Sc5PdGe4 (space group P4/mmm) by r²SCAN -> average DOS within approximately ±0.2 eV of the Fermi level 0.720 states/eV per atom